Within dielectric-dependent range-separated hybrid r²SCAN, Ga_Sn point defect in unsupported puckered 2D SnS (remark: one charge is never the lowest in HSE06 (negative U); such values missed their lab check) is found to have a trap level E_t − E_v (+/0) of 1.62 eV, a donor ionization energy (+/0) of 1.46 eV, a (+1/0) transition level referenced to vacuum of -4.05 eV, an acceptor ionization energy (0/-) of 1.72 eV, a trap depth E_c − E_t (0/-) of 1.37 eV and a (0/-1) transition level referenced to vacuum of -3.96 eV.
the gas-phase dissociation InBr3(NHMe2) → InBr3 + HNMe2 was studied in B2GP-PLYP-D3(BJ)//ωB97X-D3(BJ) (remark: not checked against measurements), where its bond cleavage energy at 0 K equals 1.49 eV.
Within RPBE//r²SCAN+rVV10, the reaction Sn(acac)* + F* + Sn(acac)2(g) → Sn(acac)2* + SnF(acac)(g) at a top Sn atom (originally bonded to 6 F) on SnF4 surface with (001) orientation (surface unit cell of 1.65 nm²) (remark: not checked against measurements) is found to have a reaction energy for uptake of the ligand of -0.35 eV.
near-interface oxygen vacancy in a-SiO2/a-InGaZnO4, structural model 2 (within non-crystalline InGaZnO4, 2.1 Å from interface no. 2) was studied in TASK (remark: one site in one model; one charge is only metastable; a lower structure may be missing; the same calculation in HSE06 missed its lab check), where its trap energy E_T − E_V for the +2/+1 transition, with respect to the a-InGaZnO4 valence band equals 3.75 eV.
Within r2SCAN, Cu substituting for Co at the coincidence interface of Si-terminated CoSi2(111) with β-Si3N4(0001) (substituting on the most compressed Co site, one solute atom per 0.49 nm², matched at 4:1 surface cells, rotated by 0°, Si3N4 strained by -1.2% and -1.2%) (remark: not checked against measurements; an idealized interface, with no sites tried inside the Si3N4) is found to have an energy of the segregated solute minus that of the solute on a substitutional site in bulk CoSi2 of 0.23 eV.
Within r2SCAN, Mn hopping between interstitial positions in rutile GeO2 (path: the lowest for long-range travel along one line, charge +3) (remark: the supercell may bias an open shell's anisotropy; not checked against measurements) is found to have a migration energy E_m at ΔV/V_0 = -1.5% (hydrostatic) of 0.685 eV, a migration energy E_m at ΔV/V_0 = +1.5% (hydrostatic) of 0.629 eV, a hopping barrier for (001) biaxial strain of -2% of 0.789 eV, a hopping barrier for (001) biaxial strain of +2% of 0.549 eV, a lowest migration barrier over all orientations with uniaxial stress along [100] giving -1% strain of 0.751 eV and a lowest migration barrier over all orientations with uniaxial stress along [100] giving +1% strain of 0.715 eV.
Within r²SCAN on r²SCAN+rVV10 geometries, a C atom (bonded to 2 H, and to Si and Co of the surface) of intact adsorbed CH2 on adsorbate-free (111) surface of CoSi2 with Si/Co/Si as its top three atomic layers (adsorbed at a surface density of 0.91 × 10¹⁴ per cm²) is found to have a Bader charge on C in the ground state of -0.91 e, a Bader charge of C with the core hole (hole charge included) of -1.46 e and an adsorbate Bader electron gain in the core-hole state (overstates charge transfer) of 0.77.
C_S point defect in unsupported puckered 2D GeS was studied in HSE06 (remark: such sites, shapes and spins missed their lab check), where its total magnetic moment (spin only) in charge state +2 equals 0.0 μ_B, its d(C–S) to the nearest neighbour at q = +2 equals 1.82 Å, its Bader net charge on carbon in charge state +2 equals -1.14 e, its total magnetic moment (spin only) in charge state +1 equals 1 μ_B, its d(C–Ge) to the nearest neighbour at q = +1 equals 1.79 Å and its Bader net charge on carbon in charge state +1 equals -1.36 e.
Within DD-r²SCAN, H at an interstitial site in α-quartz SiO2 [#154] (spin magnetic moments of 1 and 0 μB in charge states 0 and -1, respectively) (remark: one charge is never the lowest (negative U); such values missed their lab check) is found to have a structural relaxation energy of the q = 0 state from the atomic positions of the q = -1 state of 2.90 eV, an electron–phonon coupling strength (Huang–Rhys factor) in charge state 0, from the geometry of charge state -1 of 80, an effective vibrational energy ħΩ of the charge 0 state along the 0/-1 configuration coordinate of 33 meV, a structural relaxation energy of the q = -1 state from the atomic positions of the q = 0 state of 2.75 eV, an electron–phonon coupling strength (Huang–Rhys factor) in charge state -1, from the geometry of charge state 0 of 43 and an effective vibrational energy ħΩ of the charge -1 state along the 0/-1 configuration coordinate of 60 meV.
Within rev-vdW-DF2//r²SCAN+rVV10, the reaction Te (adatom) + As (top layer) → Te (top layer) + As (adatom) (an adatom's exchange into the top layer) on bare InAs(110) surface (surface cell area 1.57 nm²) (remark: not checked against measurements; a lower path may exist) is found to have a ΔE‡ of 1.05 eV and an E_a,rev of 0.71 eV.
A defect pair of O-site S and an O vacancy in beta-Ga2O3 (charge +2, on the O site with 4 Ga at 1.87 to 2.07 Å and the O site with 3 Ga at 1.84 to 1.94 Å, atom: Ga with 4 O at 1.84 to 2.16 Å and 1 S at 2.23 Å, 2.2 Å from the defect) was studied in r2SCAN, where its ground-state Bader charge of Ga equals 1.81 e and its shift in the QTAIM atomic charge of Ga from its value in the defect-free crystal equals -0.19 e.
Within harmonic transition-state theory on rev-vdW-DF2, the reaction Ir(EtCp)(cod)* + O* → Ir(cyclo[C(CHCH3)CHCHCHCH])(cod)* + OH* on Ir(111) precovered with 5.0 O per nm² (1.61 nm² cell, cod: 1,5-cyclooctadiene) (remark: this method missed its lab check on clean surfaces' barriers; may be too fast, as any rise to the separated fragments isn't counted) is found to have a log10 k_fwd (s⁻¹ per site, unit coverages) at 200 °C of 3.4, a log10 k_fwd (s⁻¹ per site, unit coverages) at 300 °C of 5.1 and a log10 k_fwd (s⁻¹ per site, unit coverages) at 400 °C of 6.3.
Within PBE0-D3(BJ), the gas-phase reaction MgCp(OEt) → MgCp + OEt is found to have a r(Mg-O), leaving ligand, reactant geometry of 1.768 Å, a total WMBO to the leaving ligand of 0.33, an inverse compliance constant of the breaking bond of 304 N/m, a Bader charge of the leaving ligand in the reactant of -0.89 e and a D_e (frozen fragment geometries) of 386 kJ mol⁻¹.
the Mo(110)/wz-AlN(0001)/Mo(110) heterostructure under short-circuit conditions (12 cation planes thick, bcc Mo strained to fit the film, abrupt single-domain model, at the interface that the polarization points away from) was studied in r²SCAN+rVV10 (remark: not checked against measurements), where its distance between the film's outermost cation plane and the first electrode plane equals 2.62 Å, its first-layer buckling of the electrode equals 0.03 Å, its net charge of the nearer electrode half by Bader partitioning, normalised to interface area equals 4.23 e/nm², its average net Bader charge of the outermost N in the film equals -2.17 e and its largest outward offset of the film's N from its terminal cation layer equals 0.73 Å.
Within HSE06, interstitial As in alpha-TeO2 [P41212] (remark: this charge state isn't settled) is found to have an As–O nearest-neighbour bond length for charge +5 of 1.68 Å, an As–O nearest-neighbour bond length for charge +3 of 1.77 Å, an As–O nearest-neighbour bond length for charge +1 of 1.74 Å, an As–O nearest-neighbour bond length for charge -1 of 1.73 Å and an As–O nearest-neighbour bond length for charge -2 of 1.74 Å.
monoclinic P21/c HfO2 with 3.12% cation-site Ca doping and 1.56% of O sites vacant for charge compensation (on a (001) polar-phase template at -1% epitaxial strain, in its own energetically favored orientation, one Hf31CaO63 quasirandom configuration) was studied in r²SCAN+rVV10, where its angle between the a and c axes of the monoclinic cell (β) equals 98.4 degrees, its unit-cell volume per cation site equals 33.78 Å³ and its σ_∥ (mean in-plane stress, tensile positive) equals -5.4 GPa.
An O atom (neighbours Ga at 1.88 Å (which has 4 O), Zn at 2.03 Å (3 O), Zn at 2.06 Å (4 O), Zn at 2.34 Å (5 O); 2.49 Å from the defect) at an O vacancy holding one H (charge +1; as H on metal; the missing O was bonded to 1 Ga and 3 Zn; nearest metals Zn at 1.7 Å, Zn at 1.9 Å, Zn at 2.2 Å, Ga at 2.9 Å and Zn at 2.9 Å) in amorphous multicomponent oxide with In, Ga and Zn cations in a mole ratio of 1:3:6 was studied in LAK ΔSCF on r²SCAN geometries (remark: not checked against measurements; a learned potential made the glass; without the cell's charged background, about 0.2 eV higher per unit of positive charge), where its O 1s core-level shift (CLS) from the mean O binding energy in the pristine film equals 0.41 eV.
interstitial B at the NiAl(110)/Ta-terminated WC-type TaN(0001) interface (most energetically favourable site, 1 impurity atom per 1.51 nm², cell matching 13:20, misorientation 16.1°, strain on TaN 1.5%/-0.6%) was studied in r2SCAN (remark: an idealized interface, with no sites tried inside the TaN), where its smallest B-Ni spacing around the B solute equals 1.92 Å, its smallest B-Al spacing around the B solute equals 2.19 Å, its smallest B-Ta spacing around the B solute equals 2.24 Å, its B solute charge from Bader analysis equals -1.74 e and its B solute Voronoi volume equals 9.3 Å³.
the aqueous conversion of [TiO(C2H2O4)(H2O)4]²⁺ (distorted octahedral, singlet, ligand bound by 1 carboxyl O, protonated at carboxyl O ×2) to [Ti(C2HO4)(OH)(H2O)3]²⁺ (octahedral, singlet, ligand bound by 2 carboxyl O, protonated at carboxyl O) (balanced by liquid water; ligand, in any protonation state: oxalate) was studied in ωB97M-V/SMD//B3LYP-D4 with no outer waters (remark: not checked against measurements), where its standard Gibbs free energy change at 25 °C equals 7.7 kJ mol⁻¹.
One impact of a neutral 25 eV F atom on fluorinated (-111) surface of monoclinic HfO2 with 18.3 fluorine atoms per square nanometer (incident along the normal, on a line that passes 1.14 Å from F 1.0 Å above the top and 1.30 Å from Hf 0.5 Å below the top, slab at 0 K) was studied in r2SCAN (remark: not checked against measurements; one trajectory, not a mean), where its lasting energy change (of the relaxed slab holding the F and whatever left it, at rest, over the untouched slab and the free projectile) equals -0.63 eV.
Within TASK, C on Si's site near the interface of nitrided SiO2 on 4H-SiC(11-20) (at a depth of 3.7 Å in the 4H-SiC from interface 2, site bound to 4 C) (remark: one site in one model; one charge is only metastable; the same calculation in HSE06 missed its lab check) is found to have an E_t − E_v (+1/0), 4H-SiC of -0.26 eV and an E_t − E_v (-1/-2), 4H-SiC of 3.12 eV.
a vacuum-separated ZrO2 (110) slab containing 8 cation planes and constructed from the non-centrosymmetric orthorhombic structure (space group Pca2_1) (clean slab with relaxed in-plane lattice vectors, areas from the initial (as-cut) cell, polar axis along [001]) was studied in r²SCAN+rVV10 (remark: not checked against measurements; the k-mesh can miss a band edge), where its EA (bulk band edge, mean of both faces) equals 1.79 eV.
Ru2Al3 [I4/mmm] was studied in rev-vdW-DF2, where its d_min(Al-Al) equals 2.712 Å, its shortest aluminum-ruthenium distance equals 2.522 Å and its d_min(Ru-Ru) equals 3.032 Å.
The reaction HfI4 → HfI3* + I* on Pt (111), bare (1.07 nm² surface unit cell) was studied in rev-vdW-DF2//r²SCAN+rVV10 (remark: r2SCAN+rVV10 missed its lab check on barriers; its electronic state is in doubt), where its energy barrier with respect to the adsorbed state equals 0.10 eV and its TS energy relative to separated reactants equals -3.63 eV.
a single Pd adatom on Si(111), with one H on each top Si atom (including any reaction with the surface) was studied in HSE06+D3(BJ)//r²SCAN+rVV10 (remark: the same calculation in r2SCAN+rVV10 missed its lab check; it reacts with the surface, and a lower structure may well be missing), where its binding energy relative to the free atom (positive = bound) equals 3.04 eV.
interstitial K in amorphous La2O3 (charge state +1, E_F at midgap, averaged over the lowest-energy site of each cell) was studied in DD-PBE0 on r²SCAN geometries (remark: not checked against measurements; a learned potential made the glass; the glass settled further in some cells), where its insertion energy relative to an isolated K atom equals -1.88 eV.
the reaction MoO2(NH2)* → MoO(NH2)* + O* on Mo/N-terminated β-Mo2N(001) was studied in RPBE//rev-vdW-DF2 (remark: this method puts whole depositions too far uphill), where its surface reaction energy ΔE, each adsorbate in its own cell equals 0.48 eV.
Within B2GP-PLYP-D3(BJ)//ωB97X-D3(BJ), the gas-phase ion-pair formation e⁻ + Hhfac → CF3CCHC(O)CF3⁺ (rearranged) + OH⁻ + e⁻ (parent molecule: hexafluoroacetylacetone (enol)) (remark: not checked against measurements) is found to have a thermochemical threshold at 0 K of 11.82 eV.
Within B2GP-PLYP-D3(BJ)//ωB97X-D3(BJ), the gas-phase dissociative electron attachment e⁻ + SiMe2(nPr) → SiMe2 + nPr⁻ (remark: not checked against measurements) is found to have a thermochemical threshold at 0 K of 2.67 eV.
Al-site Hf in theta-Al2O3 [#12] (most stable geometry for each charge state) was studied in HSE06 (remark: not checked against measurements), where its ΔE^f (q = -1, E_F = E_v, hydrostatic, ΔV/V_0 = -1.5%) equals 249 meV, its ΔE^f (q = -1, E_F = E_v, hydrostatic, ΔV/V_0 = +1.5%) equals -247 meV, its change in defect formation energy at -2% biaxial strain in the (001) plane for charge state -1, with the Fermi level at the VBM equals 560 meV, its change in defect formation energy at +2% biaxial strain in the (001) plane for charge state -1, with the Fermi level at the VBM equals -571 meV, its change in defect formation energy at -1% strain under uniaxial stress along [100], charge state -1, Fermi level at the VBM equals 104 meV and its change in defect formation energy at +1% strain under uniaxial stress along [100], charge state -1, Fermi level at the VBM equals -101 meV.
the Cl-loss channel forming SiCl3SiCl2SiCl2⁻ in DEA to gaseous Si3Cl8 (parent molecule: octachlorotrisilane) was studied in ωB97M-V//ωB97X-D3(BJ) (remark: not checked against measurements), where its thermochemical threshold at 0 K equals 1.24 eV.
Within r2SCAN, C interstitial solute at the (111) TB in MnP-type NiSi (1.14 nm² per solute atom) (remark: not checked against measurements; the cut leaves faces that lie above the crystal's plain ones) is found to have a change in Griffith work of interfacial separation per solute atom (Rice-Wang, negative if embrittling), solute at the energetically preferred site on either fracture surface of -0.70 eV, a change in the Griffith work of interfacial separation due to the solute (most stable site on either fracture surface) of -0.10 J m⁻² and a fracture-surface segregation energy, lowest over the sites of both surfaces, relative to interstitial solute in bulk NiSi (negative = attractive) of -2.39 eV.